Simulation summary

surface step RhCl(PF3)2* + Al* → Rh(PF3)2* + AlCl* on an Rh(211) slab carrying 5.6 preadsorbed Al atoms per nm², surface cell area 1.78 nm² | harmonic transition-state theory on r2SCAN+rVV10//rev-vdW-DF2 (remark: the same calculation in rev-vdW-DF2 missed its lab check on clean surfaces' barriers; an adsorbed state may be short-lived; it may split as it lands; the slab's lower magnetic state isn't used; may be too fast, as any rise to the separated fragments isn't counted) | log10 of the forward rate constant in s⁻¹ (200 °C, per site at unit coverages) 12.4 | log10 of the forward rate constant in s⁻¹ (300 °C, per site at unit coverages) 12.4 | log10 of the forward rate constant in s⁻¹ (400 °C, per site at unit coverages) 12.5
elementary step Ir(CH2CHCH2)3* → Ir(CH2CHCH2)2(CH2CCH2)* + H* on O-covered Ir(111) with 5.0 preadsorbed O atoms per nm², surface cell area 1.61 nm² | harmonic transition-state theory on optB88-vdW//rev-vdW-DF2 (remark: the same calculation in rev-vdW-DF2 missed its lab check on clean surfaces' barriers; may be too fast, as any rise to the separated fragments isn't counted) | log10 of the forward rate constant in s⁻¹ (200 °C) 9.3 | log10 of the forward rate constant in s⁻¹ (300 °C) 10.1 | log10 of the forward rate constant in s⁻¹ (400 °C) 10.6
surface reaction CH3CH2OH(ads) → CH2CH2OH(ads) + H(ads) on Cp-covered Ru(0001) (1.9 Cp nm⁻²), surface cell area 1.59 nm² | harmonic transition-state theory on optB88-vdW//rev-vdW-DF2 (remark: the same calculation in rev-vdW-DF2 missed its lab check on clean surfaces' barriers) | log10 of the forward rate constant in s⁻¹ (200 °C) 4.5 | log10 of the forward rate constant in s⁻¹ (300 °C) 5.8 | log10 of the forward rate constant in s⁻¹ (400 °C) 6.8 | log10 of the backward rate constant in s⁻¹ (300 °C, per site at unit coverages) 5.0